DFT results

tetragonal ZrO2 in P42/nmc, No. 137, tetragonal structure, in shear on (010) along [100], other stresses relaxed
functional: r²SCAN
length of the most stretched Zr–O bond at 0% shear strain: 2.399 Å
length of the most stretched Zr–O bond at 1.4% shear strain: 2.399 Å
length of the most stretched Zr–O bond at 3.5% shear strain: 2.405 Å
length of the most stretched Zr–O bond at 7% shear strain: 2.426 Å